Computed values

SnF₂ [P4₁2₁2], (001) surface plane, t_film = 19.3 Å | RPBE | CBM depth below vacuum 2.38 eV
GaAlAs₂ [Cm], (010) surface plane, t_film = 10.1 Å | HSE06@PBE | CBM depth below vacuum 4.15 eV
cassiterite (SnO₂), (001) surface plane, t_film = 4.8 Å | HSE06@PBE | CBM depth below vacuum 5.59 eV; vs measured: SnO2 (P42/mnm): electron affinity 4.9 eV
HgZnTe₂ [R3m], (11-20) surface plane, t_film = 11.1 Å | r²SCAN | CBM depth below vacuum 4.04 eV
SnSiO₄ [Cmmm], (010) surface plane, t_film = 9.8 Å | r²SCAN | CBM depth below vacuum 5.23 eV
baddeleyite (ZrO₂), (010) surface plane, t_film = 10.4 Å | PBE0@PBE | CBM depth below vacuum 0.94 eV; vs measured: ZrO2 (phase not stated): electron affinity 2.07 eV
Cd₂HgSTe₂ [Imm2], (010) surface plane, t_film = 6.7 Å | r²SCAN | CBM depth below vacuum 4.37 eV
MgCdCl₄, atomically thin sheet | DFT-LDA | CBM depth below vacuum 3.98 eV
GaAlO₃ [R3c], (11-20) surface plane, t_film = 4.9 Å | PBE+D3 | CBM depth below vacuum 4.71 eV
Ge₅STe₄ [Cm], (010) surface plane, t_film = 4.2 Å | DFT-LDA | CBM depth below vacuum 4.17 eV
AlSe [C2/m], atomically thin sheet, 2L | rev-vdW-DF2 | CBM depth below vacuum 3.72 eV
Pb₂SSe [R-3m], (11-20) surface plane, t_film = 8.6 Å | GGA-PBEsol | CBM depth below vacuum 3.48 eV
Ga₂AlP₂As [P3m1], (11-20) surface plane, t_film = 3.9 Å | GGA-PBEsol | CBM depth below vacuum 3.81 eV
Ga₃As₂Sb [I-4m2], (100) surface plane, t_film = 10.3 Å | GGA-PBEsol | CBM depth below vacuum 4.18 eV
SiC [P-6m2], (11-20) surface plane, t_film = 6.2 Å | GGA-PBEsol | CBM depth below vacuum 4.42 eV; vs measured: SiC (4H, P63mc): electron affinity 3.2 eV
InTe [P6₃/mmc], atomically thin sheet, 3L | PBE+D3(BJ) | CBM depth below vacuum 4.20 eV
InGa5Se3S3, sheet | RPBE (remark: doubtful) | CBM depth below vacuum 4.05 eV
MnPS₃, neutral manganese vacancy in a sheet, simulation box of 30 atoms | HSE03 (remark: not the ground state; doubtful: the step to a band edge, which was taken from another method's bands, may not hold here) | CBM depth below vacuum 6.14 eV
MgCdSSe [R3m], (11-20) surface plane, t_film = 4.2 Å | PBE+D4 | CBM depth below vacuum 3.57 eV
B₂NAs [Cm], (010) surface plane, t_film = 5.6 Å | GGA-PBE | CBM depth below vacuum 4.25 eV
LuF3 [P-3m1], (10-10) surface, 6.7 Å film | HSE06@PBE | CBM depth below vacuum 1.74 eV
alpha-PbF2 [Pnma], (010) surface, 5.8 Å film | PBE0@PBE | CBM depth below vacuum 1.11 eV
Li2SnF6 [P-31m], (10-10) surface, 17.5 Å film | GGA-PBEsol | CBM depth below vacuum 3.44 eV
InGaAsSb [R3m], (11-20) surface plane, t_film = 6.6 Å | PW91 | CBM depth below vacuum 4.47 eV